DFT results

Y4In2O (P21/m) was studied in DFT (r2SCAN), where its DOS near EF (about ±0.4 eV) equals 0.530 states/eV per atom.

Gold on the sulfur site (site 2 of 3) in pentavanadium octasulfide (V5S8) (C2/m) (1 in 16) was studied in DFT (r2SCAN), where its net magnetic moment of the simulation cell (spin only) equals 19 Bohr magnetons and its highest spin moment of any atom equals 2.008 Bohr magnetons.

Cs2PtI2Br2 (Pmm2) was studied in DFT (r2SCAN), where its electron band mass equals 0.80 mₑ.

Within DFT-PBEsol, RbK2TiCl6 (R-3) is found to have an average volume per atom of 30.2 Å3/atom.

Cobalt on the zinc site (site 4 of 7) in ordered Mg0.125Zn0.875O (R3m) (1 in 21) was studied in DFT (r2SCAN), where its unit-cell parameter a equals 3.221 Å, its c-axis lattice parameter equals 63.02 Å, its mean distance between the dopant and its 4 nearest neighbours equals 1.975 Å and its relative change in mean atomic volume equals -0.013 %.

Co3NiSe2S6 (C2/m) was studied in DFT (r2SCAN), where its calculated energy gap equals 0.00 eV.

Within hybrid DFT (HSE06), iodine on the bromine site in Cs2PoCl2Br4 (I4/mmm) (1 in 16) is found to have a calculated widest DOS gap near the Fermi level EF of 3.388 eV and a calculated E_gap (HOMO-LUMO) of 3.388 eV.

Hf2IrSi2 (P4/mbm) was studied in DFT (r2SCAN), where its reflectivity at 589 nm equals 48.30 %, its n at 589 nm equals 4.471, its n at 193 nm equals 2.367 and its Im(ñ) at 193 nm equals 2.321.